Calculated properties

MnFe₃Pt₂Pd₂ in Pmmm, under uniaxial strain of -2.4% in the [100] direction by DFT-PBEsol → lattice constant a 3.563 Å, lattice constant b 3.914 Å, lattice constant c 7.729 Å, density 12.71 g/cm³, mean distance to the nearest neighbour 2.597 Å, shortest distance from Mn to its first shell of neighbours 2.562 Å
SrCa₂F₆ in I4/mmm, +2% (001) biaxial strain by DFT-PBE → lattice constant a 4.053 Å, lattice constant c 16.77 Å, density 3.397 g/cm³, mean distance to the nearest neighbour 2.446 Å, shortest distance from F to its first shell of neighbours 2.435 Å, longest distance from F to its first shell of neighbours 2.967 Å
Sn₄S₂SeTe in Pm, +0.5% (100) biaxial strain by rev-vdW-DF2 → lattice constant a 4.571 Å, lattice constant b 4.182 Å, lattice constant c 11.66 Å, density 5.556 g/cm³, mean distance to the nearest neighbour 2.714 Å, shortest distance from S to its first shell of neighbours 2.619 Å
YbCrMnBi₂ in P3m1, +2% (0001) biaxial strain by DFT-PBE → lattice constant a 4.522 Å, lattice constant c 7.696 Å, density 8.505 g/cm³, mean distance to the nearest neighbour 2.871 Å, shortest distance from Bi to its first shell of neighbours 2.785 Å, longest distance from Bi to its first shell of neighbours 2.844 Å